Compound	Space group	Theory	Result
Ni₃VSeS₃	R3m, #160	DFT-r2SCAN	plasma frequency ωp 1.32 eV; RMS Fermi velocity 2.07 ×10⁵ m/s; bulk resistivity × electron mean free path 64.3 ×10⁻¹⁶ Ω m²; min. plasma freq. 1.27 eV; largest intraband plasma frequency 1.40 eV; ρλ along the most favorable axis 59.2 ×10⁻¹⁶ Ω m²
PdCu6Ga	P-6m2	DFT-r2SCAN	plasma frequency ωp 6.17 eV; RMS Fermi velocity 8.12 ×10⁵ m/s; bulk resistivity × electron mean free path 11.0 ×10⁻¹⁶ Ω m²; min. plasma freq. 5.88 eV; largest intraband plasma frequency 6.70 eV; ρλ along the most favorable axis 9.94 ×10⁻¹⁶ Ω m²
La₂ScSnC	P4/mmm, #123	DFT-r2SCAN	plasma frequency ωp 2.82 eV; RMS Fermi velocity 3.48 ×10⁵ m/s; bulk resistivity × electron mean free path 22.3 ×10⁻¹⁶ Ω m²; min. plasma freq. 2.69 eV; largest intraband plasma frequency 3.05 eV; ρλ along the most favorable axis 19.7 ×10⁻¹⁶ Ω m²
Y₄PtAsS₂	P2/m, #10	DFT-r2SCAN	plasma frequency ωp 2.61 eV; RMS Fermi velocity 3.48 ×10⁵ m/s; bulk resistivity × electron mean free path 26.7 ×10⁻¹⁶ Ω m²; min. plasma freq. 2.17 eV; largest intraband plasma frequency 2.91 eV; ρλ along the most favorable axis 21.6 ×10⁻¹⁶ Ω m²
HfGa₂Al₃	P4̄m2, #115	DFT-r2SCAN	plasma frequency ωp 4.88 eV; RMS Fermi velocity 7.52 ×10⁵ m/s; bulk resistivity × electron mean free path 18.2 ×10⁻¹⁶ Ω m²; min. plasma freq. 4.06 eV; largest intraband plasma frequency 5.25 eV; ρλ along the most favorable axis 16.0 ×10⁻¹⁶ Ω m²
RhPtP	F-43m	DFT-r2SCAN	plasma frequency ωp 4.84 eV; RMS Fermi velocity 4.04 ×10⁵ m/s; bulk resistivity × electron mean free path 13.0 ×10⁻¹⁶ Ω m²
ErMn₁₂	I4̄m2, #119	DFT-r2SCAN	plasma frequency ωp 1.24 eV; RMS Fermi velocity 1.76 ×10⁵ m/s; bulk resistivity × electron mean free path 60.4 ×10⁻¹⁶ Ω m²; min. plasma freq. 0.80 eV; largest intraband plasma frequency 1.82 eV; ρλ along the most favorable axis 28.4 ×10⁻¹⁶ Ω m²
Ni4AuGa3	P4/mmm	DFT-r2SCAN	plasma frequency ωp 5.29 eV; RMS Fermi velocity 5.01 ×10⁵ m/s; bulk resistivity × electron mean free path 9.18 ×10⁻¹⁶ Ω m²; min. plasma freq. 5.22 eV; largest intraband plasma frequency 5.32 eV; ρλ along the most favorable axis 8.67 ×10⁻¹⁶ Ω m²
V6Ga5	P63/mmc	DFT-r2SCAN	plasma frequency ωp 1.72 eV; RMS Fermi velocity 1.80 ×10⁵ m/s; bulk resistivity × electron mean free path 31.7 ×10⁻¹⁶ Ω m²; min. plasma freq. 1.65 eV; largest intraband plasma frequency 1.85 eV; ρλ along the most favorable axis 28.2 ×10⁻¹⁶ Ω m²
Nb₂WAu	Cmmm, #65	DFT-r2SCAN	plasma frequency ωp 5.68 eV; RMS Fermi velocity 5.96 ×10⁵ m/s; bulk resistivity × electron mean free path 9.86 ×10⁻¹⁶ Ω m²; min. plasma freq. 4.48 eV; largest intraband plasma frequency 6.35 eV; ρλ along the most favorable axis 8.21 ×10⁻¹⁶ Ω m²
La₆Co₂Al	Immm, #71	DFT-r2SCAN	plasma frequency ωp 1.93 eV; RMS Fermi velocity 2.10 ×10⁵ m/s; bulk resistivity × electron mean free path 31.1 ×10⁻¹⁶ Ω m²; min. plasma freq. 1.76 eV; largest intraband plasma frequency 2.08 eV; ρλ along the most favorable axis 27.0 ×10⁻¹⁶ Ω m²
Ti₃Nb₂Mo	P2₁/m, #11	DFT-r2SCAN	plasma frequency ωp 3.53 eV; RMS Fermi velocity 2.83 ×10⁵ m/s; bulk resistivity × electron mean free path 12.4 ×10⁻¹⁶ Ω m²; min. plasma freq. 3.13 eV; largest intraband plasma frequency 4.14 eV; ρλ along the most favorable axis 9.45 ×10⁻¹⁶ Ω m²
SrCuAs2	P4/nmm	DFT-r2SCAN	plasma frequency ωp 4.64 eV; RMS Fermi velocity 5.45 ×10⁵ m/s; bulk resistivity × electron mean free path 15.9 ×10⁻¹⁶ Ω m²; min. plasma freq. 0.98 eV; largest intraband plasma frequency 5.64 eV; ρλ along the most favorable axis 11.1 ×10⁻¹⁶ Ω m²
Pd₆Pt₅Sn	Cmmm, #65	DFT-r2SCAN	plasma frequency ωp 4.91 eV; RMS Fermi velocity 3.56 ×10⁵ m/s; bulk resistivity × electron mean free path 8.65 ×10⁻¹⁶ Ω m²; min. plasma freq. 4.40 eV; largest intraband plasma frequency 5.39 eV; ρλ along the most favorable axis 7.53 ×10⁻¹⁶ Ω m²
Sr₄RhBi	C2/c, #15	DFT-r2SCAN	plasma frequency ωp 1.74 eV; RMS Fermi velocity 3.41 ×10⁵ m/s; bulk resistivity × electron mean free path 59.9 ×10⁻¹⁶ Ω m²; min. plasma freq. 1.30 eV; largest intraband plasma frequency 2.13 eV; ρλ along the most favorable axis 42.7 ×10⁻¹⁶ Ω m²
Sc₄Ta₂In₃C₃	C2/c, #15	DFT-r2SCAN	plasma frequency ωp 3.10 eV; RMS Fermi velocity 3.65 ×10⁵ m/s; bulk resistivity × electron mean free path 20.5 ×10⁻¹⁶ Ω m²; min. plasma freq. 1.29 eV; largest intraband plasma frequency 3.77 eV; ρλ along the most favorable axis 13.9 ×10⁻¹⁶ Ω m²